MgZnSe₂ (No. 156) by DFT-PBEsol => formation energy -0.92 eV per atom
Pb₆SeTe₅ (No. 12) by PET-OMAD-S (machine-learned potential) => lowest optical phonon at the zone centre (negative if imaginary) 29.11 cm⁻¹